[DFT (r2SCAN)] Ni4Sb3Se5 (R3): n(Se 4p) per atom summed over filled states = 4.4, barycentre of the filled part of the Se 4p band referenced to the Fermi energy = -4.09 eV
[DFT (r2SCAN)] Ca2Pd5Zn2Bi (No. 127): n(Bi 6p) per atom summed over filled states = 3.7, barycentre of the filled part of the Bi 6p band referenced to the Fermi energy = -3.36 eV